| compound | symmetry | functional | result |
|---|---|---|---|
| Sr2NbN3 | Cmc21 | r2SCAN with spin–orbit coupling | hole-band spin splitting 2 meV; CB spin splitting 0.00 meV |
| InCl3 | No. 12 | r2SCAN+rVV10 shifted to the HSE06 gap | refractive index at 589 nm nearly normal to the ab plane 1.84; real part of the refractive index at 589 nm with the electric field 3° off the a axis 1.87; refractive index at 589 nm for light polarized along b 1.87 |
| YZrRh | No. 189 | r²SCAN | yttrium electric field gradient (Vzz) 3.21 ×10²¹ V/m²; quadrupole asymmetry parameter for yttrium 0.37; zirconium electric field gradient (Vzz) 2.01 ×10²¹ V/m²; quadrupole asymmetry parameter for zirconium 0.57; Zr quadrupolar coupling constant CQ (absolute value) 8.54 MHz; highest-frequency Zr NQR line 2.43 MHz |
| MnRhIr4 | C2/m | r²SCAN | elastic stiffness constant C46 -40.2 GPa |
| CaB2TeO6 | No. 148 | r²SCAN | 2p-projected electron count per B site in the occupied bands 1.0; mean energy of the filled boron 2p states measured from the valence band edge -5.44 eV; 5s-projected electron count per Te site in the occupied bands 1.8; mean energy of the filled tellurium 5s states measured from the valence band edge -8.85 eV; 5p-projected electron count per Te site in the occupied bands 1.7; mean energy of the filled tellurium 5p states measured from the valence band edge -6.30 eV |
| FrTl4Cl5 | No. 71 | r2SCAN+rVV10 | francium electric field gradient (Vzz) 18.6 ×10²¹ V/m²; quadrupole asymmetry parameter for francium 0.83 |
| MoCrIr6 | No. 187 | r²SCAN | average chromium spin moment with its induced spin polarisation included 1.35 μB |
| La4CO3 | No. 65 | r²SCAN | avg. Bader vol. (La) 20.9 Å^3; avg. Bader vol. (C) 18.5 Å^3; avg. Bader vol. (O) 14.2 Å^3 |
| ZrTi5 | No. 65 | r²SCAN | closest Ti–Ti contact distance 2.86 Å; shortest Zr–Ti bond length 2.94 Å |
| NiMn2(PO4)3 | No. 5 | r2SCAN+U | separation of the two highest valence bands in the VBM spin channel 0.73 eV |
| La5B2O2N4 | No. 12 | r²SCAN | absorptive part of the interband relative permittivity at 0.5 eV 30; absorptive part of the interband relative permittivity at 0.75 eV 18; absorptive part of the interband relative permittivity at 1 eV 13; absorptive part of the interband relative permittivity at 1.25 eV 8.3; absorptive part of the interband relative permittivity at 1.5 eV 4.4; absorptive part of the interband relative permittivity at 2 eV 2.4 |
| BaCu4P2 | Cmmm | r²SCAN | elastic stiffness constant C44 34.1 GPa; elastic stiffness constant C55 15.1 GPa; elastic stiffness constant C66 38.1 GPa |